Calculated properties

self-consistent HSE06 on r2SCAN+rVV10 geometries gives the Pt(111)/wz-ZnO(0001)/Pt(111) heterostructure under short-circuit conditions (8-cation-plane slab, fcc Pt epitaxially strained to the slab, atomically abrupt contacts, no domain walls) (remark: the same calculation in HSE06 missed its lab check; carriers spilled into the film in r2SCAN+rVV10, so barriers and fields reflect a pinned band edge, not the interface; a hybrid is unreliable in the metal) an electron injection barrier at the electrode from which the polarization points away of 0.47 eV, an electron barrier Φe at the interface with positive bound polarization charge of 1.22 eV, a φBp at the interface where P points from the electrode into the film of 2.08 eV and a hole barrier height for polarization directed toward the interface of 1.33 eV.
HSE06 band edges on the r2SCAN+rVV10 line-up predicts that the Ru/o-Hf0.5Zr0.5O2/Ru stack in short circuit ((111)-oriented Pca2_1 film, (0001)-oriented metal) (6 cation planes thick, ordered alloy, hcp Ru strained to fit the film, abrupt single-domain model, polarization counted from cubic fluorite, with 1/2 O removed and 1/2 N added for each outermost cation at its top interface, polarized toward the top interface) (remark: this method missed its lab check) has an electron injection barrier at the electrode from which the polarization points away of 2.20 eV, an electron barrier Φe at the interface with positive bound polarization charge of 2.04 eV, a φBp at the interface where P points from the electrode into the film of 3.54 eV and a hole barrier height for polarization directed toward the interface of 3.70 eV.
r2SCAN+rVV10 predicts that a shorted capacitor of wurtzite AlN (0001) between IrAl(110) electrodes (8 cation planes thick, CsCl-type IrAl strained to fit the film, abrupt single-domain model) (remark: the same calculation in HSE06 missed its lab check; the electrode is strained by up to 5.8%; sensitive to the k-mesh) has an electron injection barrier at the electrode from which the polarization points away of 3.07 eV, an electron barrier Φe at the interface with positive bound polarization charge of 3.11 eV, a φBp at the interface where P points from the electrode into the film of 1.86 eV and a hole barrier height for polarization directed toward the interface of 1.82 eV.
RPBE on r2SCAN+rVV10 geometries predicts that a shorted capacitor of polar (Pca21) HfO2 (111) between Pt(111) electrodes (6 cation planes thick, fcc Pt strained to fit the film, abrupt single-domain model, polarization counted from cubic fluorite) (remark: the same calculation in HSE06 missed its lab check; an electrode reconstructed) has an electron injection barrier at the electrode from which the polarization points away of 2.49 eV, an electron barrier Φe at the interface with positive bound polarization charge of 2.60 eV, a φBp at the interface where P points from the electrode into the film of 2.06 eV and a hole barrier height for polarization directed toward the interface of 1.96 eV.
HSE06 band edges on the r2SCAN+rVV10 line-up gives a shorted capacitor of tetragonal (P4mm) PbTiO3 (001) between Pt(001) electrodes (17 cation planes thick, ending in PbO, at -1% biaxial strain, fcc Pt strained to fit the film, abrupt single-domain model) (remark: this method missed its lab check) an electron injection barrier at the electrode from which the polarization points away of 1.88 eV, an electron barrier Φe at the interface with positive bound polarization charge of 1.46 eV, a φBp at the interface where P points from the electrode into the film of 1.07 eV and a hole barrier height for polarization directed toward the interface of 1.50 eV.
TASK on r2SCAN+rVV10 geometries predicts that the Ag/o-Hf0.5Zr0.5O2/Ag stack in short circuit ((001)-oriented Pca2_1 film, (111)-oriented metal) (8 cation planes in the ordered alloy film, lattice mismatch taken up by straining the fcc silver, sharp-interface monodomain model, polarization relative to the cubic fluorite parent) (remark: the same calculation in HSE06 missed its lab check) has an electron injection barrier at the electrode from which the polarization points away of 2.12 eV, an electron barrier Φe at the interface with positive bound polarization charge of 2.39 eV, a φBp at the interface where P points from the electrode into the film of 3.23 eV and a hole barrier height for polarization directed toward the interface of 2.95 eV.
RPBE on r2SCAN+rVV10 geometries gives the W/o-Hf0.5Zr0.5O2/W stack in short circuit ((001)-oriented Pca2_1 film, (110)-oriented metal) (8 cation planes thick, ordered alloy, bcc W strained to fit the film, abrupt single-domain model, polarization counted from cubic fluorite, with 1/2 O removed and 1/2 F added for each outermost cation at its top interface, polarized away from the top interface) (remark: the same calculation in HSE06 missed its lab check) an electron injection barrier at the electrode from which the polarization points away of 1.21 eV, an electron barrier Φe at the interface with positive bound polarization charge of 1.68 eV, a φBp at the interface where P points from the electrode into the film of 2.96 eV and a hole barrier height for polarization directed toward the interface of 2.48 eV.
PBEsol on r2SCAN+rVV10 geometries predicts that a short-circuited SrRuO3/PbTiO3/SrRuO3 (001) capacitor with a tetragonal P4mm film and SrO-terminated electrodes (13 cation planes thick, ending in TiO2, cubic perovskite SrRuO3 strained to fit the film, abrupt single-domain model, polarity named as it started) (remark: the same calculation in HSE06 missed its lab check; the film lost most of its polarization as it relaxed; sensitive to spin; a band edge may be pinned at the Fermi level) has an electron injection barrier at the electrode from which the polarization points away of 0.75 eV, an electron barrier Φe at the interface with positive bound polarization charge of 0.28 eV, a φBp at the interface where P points from the electrode into the film of 0.76 eV and a hole barrier height for polarization directed toward the interface of 1.24 eV.